Simulation summary

## SnGeC14 (space group P-4m2), -0.5% equibiaxial strain in (001)
r2SCAN meta-GGA results
volume: 8 Å^3/atom